Simulation summary

Task: estimate the r2SCAN-D4//ωB97X-D3(BJ) result for the gas-phase dissociation Sn(iPr)(NMe2)3 → Sn(NMe2)3 + iPr (remark: not checked against measurements).
Answer: bond dissociation energy at 0 K 1.81 eV

Q: What does ωB97M-V//ωB97X-D3(BJ) give for gaseous HfMeF (name: fluoro(methyl)hafnium) (remark: not checked against measurements)?
A: The anion vertical detachment energy is 0.62 eV.

Q: What does r2SCAN-D4//ωB97X-D3(BJ) give for dissociative ionization of gaseous Mo(PF3)2 by electron impact to give Mo(PF3) + PF3⁺ + 2 e⁻ (remark: not checked against measurements; a ground state's spin is unsure)?
A: The thermochemical threshold energy at 0 K is 12.66 eV.

Q: What does transition-state theory on ωB97M-V//r2SCAN+rVV10 give for the reaction Ge-H* + SiH4 → Ge-SiH3* + H2 on dimerized Ge(100)-(2×1) surface saturated with one H atom per dimer atom (at a gas pressure of 10 Pa, in a 1.28 nm² simulation cell) (remark: r2SCAN+rVV10 missed its lab check on sticking probabilities; other bonds change too)?
A: The Arrhenius activation energy of the reaction from the adsorbed state (250 °C) is 2.22 eV, the log10 of the rate constant of the reaction from the adsorbed state in s⁻¹ (250 °C) is -9.6, the log10 of the reverse rate constant in s⁻¹ (250 °C) is -12.5 and the log10 of the reaction probability per collision (250 °C) is -21.7.

Q: What does transition-state theory on r2SCAN+rVV10 with PBEsol's prefactor give for an individual molybdenum adatom on a two-monolayer pseudomorphic rhodium film on Ru(0001) (remark: not checked against measurements; the slab's magnetism may be an artefact; the added element's arrangement is assumed)?
A: The rate per path of hopping in the easiest direction (25 °C) is 11000 s⁻¹, the rate per path of hopping in the easiest direction (100 °C) is 560000 s⁻¹, the rate per path of hopping in the easiest direction (250 °C) is 5.1e+07 s⁻¹ and the rate per path of hopping in the easiest direction (400 °C) is 6.2e+08 s⁻¹.

Task: estimate the r2SCAN-D4//ωB97X-D3(BJ) result for cleavage of the SnF3–I bond in gas-phase SnF3I (remark: not checked against measurements).
Answer: bond dissociation energy at 0 K 2.42 eV

Q: What does HSE06 hybrid DFT give for one H substituting for O in amorphous In-Ga-Zn oxide (In:Ga:Zn = 4:1:1) (remark: a learned potential made the glass; not checked against measurements; leaves out levels buried in the valence band; some of its traps are shallow in r2SCAN, and may ionise in a larger cell)?
A: The standard deviation over sites of the filled Kohn-Sham defect level (charge -1) is 0.35 eV.

Q: What does PBEsol on r2SCAN geometries give for an extra W atom in amorphous W4N (relaxed from the largest voids, mean over sites) (remark: not checked against measurements; a learned potential made the glass)?
A: The solution energy (against bulk W) is 1.61 eV.

Task: estimate the ωB97X-D3(BJ) result for the transition state of the gas-phase silylation Ru(dmpd)2 + SiH4 → Ru(SiH3)(dmpd) + Hdmpd (singlet path; Hdmpd: 2,4-dimethyl-1,3-pentadiene, dmpd: 2,4-dimethylpentadienyl).
Answer: magnitude of the imaginary frequency 720 cm-1, Ru-H distance (additional bond between the two reactants) 1.59 Å, Ru-H Mayer bond order (additional bond between the two reactants) 0.47, C-Si distance (additional bond between the two reactants) 2.62 Å, C-Si Mayer bond order (additional bond between the two reactants) 0.17 and total Hirshfeld charge on the first reactant's atoms 0.17 e

Q: What does r2SCAN + Boltzmann transport with a constant mean free path give for orthorhombic Ru2Si (Pnma) (r2SCAN-optimized geometry with lattice parameters b < a < c) (remark: this method missed its lab check)?
A: The apparent carrier density from the size of the mean Hall coefficient at 295 K is 6.47 ×10²² cm⁻³ and the Hall mobility at 295 K per nm of mean free path is 0.778 cm²/(V s).

Q: What does scalar-relativistic r2SCAN give for an isolated pair of neutral As and Zr atoms (lowest electronic state found, relative to the separate atoms) (remark: not checked against measurements; r2SCAN's free Zr atom has a configuration that isn't the lowest in CCSD(T))?
A: The interaction energy (1.6 Å apart) is 10.66 eV, the interaction energy (1.8 Å apart) is 2.040 eV, the interaction energy (2 Å apart) is -1.852 eV and the interaction energy (2.2 Å apart) is -3.132 eV.

Q: What does rev-vdW-DF2 on r2SCAN+rVV10 geometries give for single Zn atom on freestanding 1T-SnS2 monolayer with one S vacancy in the top S layer (remark: the same calculation in r2SCAN+rVV10 missed its lab check; a lower state that displaces an atom of the sheet isn't counted)?
A: The binding energy (at its deepest site, against the free atom, positive if bound) is 1.69 eV and the energy relative to an adatom on the pristine sheet (at its deepest site) is -0.81 eV.

Q: What does ωB97X-D3(BJ) give for gaseous pyridazine⁺ (doublet, cation of: pyridazine)?
A: The least positive Hirshfeld charge on one CH group is 0.16 e, the most positive Hirshfeld charge on one CH group is 0.25 e, the Hirshfeld charge on each N atom is 0.09 e, the lowest Hirshfeld spin population on one CH group is 0.02, the highest Hirshfeld spin population on one CH group is 0.06 and the Hirshfeld spin population on each N atom is 0.42.

Task: estimate the HSE06 hybrid DFT result for the H_i-V_Si associate in c-silicon (net magnetization 1 μB (q = 0), 2 μB (q = -1)) (remark: the spin is unsure; such energies were too low in their lab check).
Answer: vertical emission energy if radiative (electron capture at charge 0) 0.10 eV, vertical photoionization energy (electron release from charge -1) 0.58 eV, vertical emission energy if radiative (hole capture at charge -1) 0.56 eV and vertical photoionization energy (hole release from charge 0) 1.04 eV

Q: What does B2GP-PLYP-D3(BJ)//ωB97X-D3(BJ) give for gaseous Ru(O2CH)⁺ (triplet, cation of: (formato)ruthenium) (remark: the singlet is spin-contaminated, so the true gap is probably about twice this)?
A: The electronic energy of the singlet relative to the triplet is 0.44 eV.

Q: What does r2SCAN meta-GGA give for an O atom (bonded to 4 In; 3.19 Å from the defect) at an O vacancy holding two H (charge +2; as one H on metal and a hydroxyl; the missing O was bonded to 2 In, 1 Ga and 1 Zn; nearest metals In at 2.1 Å, Zn at 2.2 Å, In at 2.2 Å, Ga at 2.4 Å and Ga at 3.7 Å) in amorphous multicomponent oxide with In, Ga and Zn cations in a mole ratio of 10:1:1 (remark: such values missed their lab check; a learned potential made the glass)?
A: The quadrupole coupling C_Q of ¹⁷O is -3.02 MHz and the field-gradient asymmetry η is 0.40.

Q: What does r2SCAN+rVV10//rev-vdW-DF2 give for the reaction ZrI2* + H* → ZrI* + HI* on Si-terminated ZrSi2(021) (axes c < a < b) (remark: the same calculation in rev-vdW-DF2 missed its lab check; probably too high; only an estimate, as no saddle converged)?
A: The activation barrier from the separately adsorbed reactants is 2.54 eV.

Task: estimate the r2SCAN+rVV10 result for a free-standing (011) slab of polar orthorhombic (Pca21) HfO2 with 4 cation layers (polarization along c, 1 F⁻ adsorbed on the positive surface and 1 O replaced by F on the negative surface per 37 Å² cell) (remark: not checked against measurements).
Answer: surface energy (mean of both faces, relative to the crystal and free HF and H2O at 0 K) 1.16 J/m2, energy relative to the bulk monoclinic (P21/c) phase and free HF and H2O at 0 K 718.5 meV per cation, energy of the crystal that it was cut from relative to the bulk monoclinic (P21/c) phase 44.8 meV per cation, energy change from the bare film (per pair of charges put on the faces, taking up HF and giving off H2O, negative if favorable) -4.463 eV, vacuum level at the polarization's positive face minus that at its negative face 1.89 eV and change in ionisation energy from the bare film (from the bulk band edge, mean of both faces) 1.06 eV

Q: What does PBEsol ΔSCF on r2SCAN geometries give for a Hf atom (bonded to 7 O at 2.07 to 2.24 Å and 1 N at 2.73 Å; bonded to the added O; 2.6 Å into the amorphous HfO2 from the electrode's outer plane) at interstitial O (1.8 Å into the amorphous HfO2 from the electrode's outer plane) in a stack of TiN(001)/a-HfO2/TiN(001) MIM structure with 5.2 added oxygen atoms per nm² (remark: atoms' shifts narrowly missed their lab check; one small model of the interface; the stack has a lower, rebuilt form; includes a wider rearrangement of the stack; atoms move off their sites; the frozen core made Hf's shifts 21% too large in test molecules)?
A: The core-level Hf 4f binding-energy shift (relative to the same atom without the defect) is -0.15 eV, the initial-state part of the Hf 4f shift (relative to the same atom without the defect) is -0.17 eV and the final-state (screening) part of the Hf 4f shift (relative to the same atom without the defect) is 0.02 eV.

Q: What does rev-vdW-DF2 give for the reaction Rh(CH2CHCHCH2)(Cp)* → Rh(cyclo[CCHCHCHCH])(CH2CHCHCH2)* + H* on Rh(211)?
A: The C-H distance in the transition state (breaking bond) is 1.64 Å, the magnitude of the transition state's imaginary frequency (rigid slab) is 800 cm-1, the net Bader charge on the adsorbate in the transition state is -0.28 e and the zero-point correction to the forward barrier is -0.12 eV.

Q: What does r2SCAN on r2SCAN+rVV10 geometries give for an O atom (bonded to C, and to Zr of the surface) of intact adsorbed HCOOH on clean monoclinic ZrO2(-111) slab (coverage = 0.75/nm2) (remark: at best metastable, as a reacted form is lower)?
A: The Bader charge of O (ground state) is -1.26 e, the Bader charge of O (with the core hole, counting its charge) is -0.72 e and the adsorbate's gain of Bader electrons with the core hole (which overstates the charge transfer) is 0.34.

Task: estimate the ωB97M(2)//PBE0-D3(BJ) result for the gas-phase reaction AlH2(CH3O) → AlH3 + HCHO (remark: the same calculation in ωB97M-V missed its lab check).
Answer: reaction enthalpy at 298 K 220.6 kJ/mol

Task: estimate the r2SCAN+rVV10 result for SiMe3(OMe) adsorbed on bare α-MoO3(010) (coverage 0.77 per nm², intact) (remark: at best metastable, as a reacted form is lower in r2SCAN+rVV10).
Answer: net Bader charge on the adsorbate 0.05 e and vacuum level shift on adsorption -0.39 eV

Q: What does HSE06 on r2SCAN geometries give for an O vacancy (charge +1; the missing O was bonded to 2 In and 2 Zn; nearest metals In at 2.0 Å, Zn at 2.1 Å, In at 2.2 Å, Zn at 2.9 Å and Zn at 3.5 Å) in amorphous In-Zn oxide (In:Zn = 1:2) (remark: not checked against measurements; a learned potential made the glass; it may ionize in a larger cell; this form is never the stable one in HSE06)?
A: The standard deviation of the whole ESR pattern from In, Ga and H hyperfine splittings is 173.3 mT, the standard deviation of the whole ESR pattern from In, Ga and H hyperfine splittings (without the nucleus that adds most) is 107.9 mT and the participation ratio of the spin (as a share of a cell of about 160 atoms) is 0.100.